Simulation summary

crystal  system  theory  remark  result
reaction MoCp(CO)3* → Mo(CO)3* + (Cp)* on Mo(110)  -  RPBE//rev-vdW-DF2  this method puts whole depositions too far uphill  reaction energy with each species adsorbed separately 0.68 eV
reaction Ru(Me-amd)2* → Ru(CH3NC(CH3)NCH2)(Me-amd)* + H* on Ru(0001)  Me-amd: N,N'-dimethylacetamidinate  rev-vdW-DF2  this method puts whole depositions too far uphill  reaction energy with each species adsorbed separately -0.43 eV
GaAs(110), with one OH on each top Ga and one H on each top As  etch step *Ga + *AsH2 + HF(g) → *Ga-F + AsH3(g) (HF turning AsH2 into AsH3; once the site has reacted with 1 HF), 1.35 nm² cell  ωB97M-V//r²SCAN+rVV10  not checked against measurements; a surface atom is also pulled from its site; the surface is metastable, as it has a lower form  ΔE_rxn (separated reactants → separated products) -0.24 eV; energy of the adsorbed products relative to the separated reactants, before desorption 0.14 eV
surface reaction TiF₄* + AlI₂* → AlFI₂* + TiF₃* on the Al-terminated γ-TiAl(110) surface  -  optB88-vdW//rev-vdW-DF2  this method puts whole depositions too far uphill  reaction energy with each species adsorbed separately 0.53 eV
loss of one H atom from adsorbed NiHCl to the Ni(111) surface, leaving NiCl* and H*  -  r²SCAN+rVV10//rev-vdW-DF2  this method puts whole depositions too far uphill  reaction energy with each species adsorbed separately 0.21 eV
Cu₂O(100) surface bearing 5.6 bridging OH groups per nm², representing the native oxide of copper  reaction C5H7O2* + H* → Hacac at a full inhibitor layer of acetylacetone (enol) (bound by Hacac + OH* → C5H7O2* + H2O; 2.8 per nm²), 1.43 nm² cell  r²SCAN+rVV10  this method missed its lab check on layers' densities and losses  energy of reaction to the adsorbed products 1.74 eV; reaction energy including product desorption 3.04 eV; gaseous product desorption energy 1.30 eV
a-Si₃N₄ with 4.3 NH₂/nm² and 4.3 NH/nm²  reaction NH2* + PhSH → SPh* + NH3 (PhSH = benzenethiol), 1.16 nm² cell  HSE06-D3(BJ)//r²SCAN+rVV10  not checked against measurements; its edge-sharing tetrahedra may be unusually reactive; one patch of a glass that a learned potential made; the slab has a lower form  reaction energy to the adsorbed products, relative to the separated reactants -0.52 eV; ΔE_rxn (separated reactants → separated products) -0.36 eV; gaseous product desorption energy 0.16 eV
non-crystalline SiO₂ with 4.1 surface OH groups per square nanometer  reaction [CHO2]* + Ru(tmm)(CO)3 → [CHO2]Ru(tmm)(CO)2* + CO (Ru(tmm)(CO)3 = tricarbonyl(trimethylenemethane)ruthenium) at a full inhibitor layer of HCOOH (bound by HCOOH + OH* → CHO2* + H2O; 4.1 per nm²), 1.45 nm² cell  r²SCAN+rVV10  not checked against measurements; one patch of a glass that a learned potential made; the slab has a lower form  reaction energy to the adsorbed products, relative to the separated reactants 1.01 eV
*Si₂H₆ + *F → *SiH₃SiH₂ + *HF on W(110)  -  rev-vdW-DF2  not checked against measurements; an adsorbate has partly split  reaction energy with each species adsorbed separately 1.32 eV
clean copper (111) surface  reaction Hf(NMe2)4 → Hf(NMe2)3* + NMe2* (Hf(NMe2)4 = tetrakis(dimethylamido)hafnium) at a full inhibitor layer of butyl(dimethylamino)dimethylsilane (bound by SiMe2(nBu)(NMe2) → SiC8H20N* + ½ H2; 1.3 per nm²), 1.48 nm² cell  r²SCAN+rVV10  not checked against measurements; the inhibitors move aside, over an unknown barrier  reaction energy to the adsorbed products, relative to the separated reactants 0.22 eV
SiH₃Cl* dissociation to SiH₃* and Cl* on Mo/Si-terminated t-MoSi₂(110)  -  rev-vdW-DF2  not checked against measurements  reaction energy with each species adsorbed separately -0.11 eV
SiHCl(a) → SiCl(a) + H(a) on the Si-terminated (111) face of TiSi₂, Strukturbericht C54  -  optB88-vdW//rev-vdW-DF2  not checked against measurements  reaction energy with each species adsorbed separately 0.15 eV
amorphous Al2O3 with 7.2 OH per nm²  reaction Mo(CO)6 → Mo(CO)5* + CO at a full inhibitor layer of ethanol (bound by EtOH + OH* → C2H5O* + H2O; 5.4 per nm²), less one molecule per cell,, 1.11 nm² cell  optB88-vdW//r²SCAN+rVV10  not checked against measurements; one patch of a glass that a learned potential made; the slab has a lower form  reaction energy to the adsorbed products, relative to the separated reactants 1.69 eV
transformation of surface-bound Mo(NH₂)I₃ into surface-bound Mo(HI)(NH)I₂ on the Mo/N-terminated (001) facet of β-phase Mo₂N  -  RPBE//rev-vdW-DF2  this method puts whole depositions too far uphill; the program warned about an electronic state; close to its periodic image, so may depend on the cell's size; a bond is so stretched that an adsorbate may be little more than its pieces  reaction energy with each species adsorbed separately 1.93 eV
the reaction cyclo[CH(O)CH2CH2CHCHCH2CH2CH]* → cod* + O* on Rh(211)  cod: 1,5-cyclooctadiene  optB88-vdW//rev-vdW-DF2  not checked against measurements  reaction energy with each species adsorbed separately -0.83 eV
the reaction Al(CH3CH(CH2)CH3)2Br* → Al(CH3CH(CH2)CH3)2* + Br* on Al-terminated Al3Ti(110)  -  r²SCAN+rVV10//rev-vdW-DF2  this method puts whole depositions too far uphill  reaction energy with each species adsorbed separately -0.01 eV
amorphous HfO2 with 6.7 OH per nm²  reaction O-H* + Hf(NMe2)4 → O-Hf(NMe2)3* + HNMe2 (Hf(NMe2)4 = tetrakis(dimethylamido)hafnium) at a full inhibitor layer of benzenethiol (bound by PhSH + OH* → C6H5S* + H2O; 4.2 per nm²), less one molecule per cell,, 1.19 nm² cell  ωB97M-V//r²SCAN+rVV10  not checked against measurements; a surface atom is drawn up, over an unknown barrier; one patch of a glass that a learned potential made; the separated products may be too high  ΔE_rxn (separated reactants → separated products) 0.11 eV
bare Co(0001)  reaction [C2H5O]* + MoO2Cl2 → Cl* + [C2H5O]MoO2Cl* at a full inhibitor layer of ethanol (bound by EtOH → C2H5O* + ½ H2; 5.4 per nm²), less one molecule per cell,, 1.47 nm² cell  optB88-vdW//r²SCAN+rVV10  not checked against measurements; the reference layer relaxed to a lower form  reaction energy to the adsorbed products, relative to the separated reactants -2.54 eV; ΔE_rxn (separated reactants → separated products) -0.55 eV
elementary step Al(CH₃CH(CH₂)CH₃)3F* + RuF₄* → Al(CH₃CH(CH₂)CH₃)2F* + Ru(CH₃CH(CH₂)CH₃)F₄* on the Al termination of RuAl(100)  -  rev-vdW-DF2  this method puts whole depositions too far uphill  reaction energy with each species adsorbed separately -0.01 eV
the reaction MoF6* + Si* → MoF5* + SiF* on Si-terminated Mo5Si3(110)  -  r²SCAN+rVV10//rev-vdW-DF2  this method puts whole depositions too far uphill  reaction energy with each species adsorbed separately -1.67 eV
Cl-capped silicon (100)-(2×1) surface, one Cl on each atom of the dimers  reaction Cl* + PH3 → PH2* + HCl, 1.18 nm² cell  rev-vdW-DF2//r²SCAN+rVV10  not checked against measurements  ΔE_rxn (separated reactants → separated products) 0.42 eV
TaCl₅ + SiCl₃ → TaCl₄ + SiCl₄ reaction with all species adsorbed on Si-terminated TaSi₂(101̄2)  -  optB88-vdW//rev-vdW-DF2  this method puts whole depositions too far uphill  reaction energy with each species adsorbed separately 0.60 eV
bare TiN(100) surface  reaction MoOCl4 → MoOCl3* + Cl* at a full inhibitor layer of butanethiol (bound by BuSH → C4H9S* + ½ H2; 5.6 per nm²), 1.78 nm² cell  r²SCAN+rVV10  not checked against measurements; other bonds change too; the inhibitors move aside, over an unknown barrier; the reference layer relaxed to a lower form  reaction energy to the adsorbed products, relative to the separated reactants -0.17 eV
organosilicate glass (SiCOH) with CH3/Si = 2/3 (Si₂₇C₁₈O₄₅H₅₄ model)  reaction Si-O + NH3 → Si-NH2 + H-O of one molecule with one Si-O bond, at one 1.61 Å bond picked as typical, with the attacked Si bonded to 4 O, and the leaving O to 2 Si at an angle of 139° to the bond  PBE0-D3(BJ) on r²SCAN+rVV10 geometries  the same calculation in r2SCAN+rVV10 missed its lab check on reaction energies; the glass is a bond-switching model  net reaction energy E_rxn (reference: molecule in vacuum and empty glass matrix, negative values favorable) 0.71 eV